With rev-vdW-DF2//r2SCAN+rVV10, we obtain for the reaction HfCl4 → HfCl4* (between the inhibitors) at a full inhibitor layer of butanal (bound by butanal → C4H7O* + ½ H2; 3.8 per nm²) on clean ruthenium (0001) surface (simulation cell cross-section 1.57 nm²) (remark: not checked against measurements; the inhibitors move aside, over an unknown barrier) a reaction energy (from the separated reactants to the adsorbed products) of -2.23 eV. Calculations on the reaction O-H* + (O)2Hf(C5H5)(NMe2)* → (O)3Hf(C5H5)* + HNMe2 (later ligand exchange; following O-H* + HfCp(NMe2)3 → O-Hf(C5H5)(NMe2)2* + HNMe2 and then O-H* + O-Hf(C5H5)(NMe2)2* → (O)2Hf(C5H5)(NMe2)* + HNMe2; the grafted Hf is bonded to three O of the surface) on hydroxylated HfO₂ (monoclinic) (1̄11), 2.3 terminal + 2.3 bridging OH/nm^2 (periodic surface cell, 1.31 nm²) with RPBE//r2SCAN+rVV10 (remark: not checked against measurements) yield a reaction energy (to the separated products) of -0.09 eV, a reaction energy (to the adsorbed products, before desorption) of -0.21 eV and a desorption energy of the gaseous product of 0.12 eV.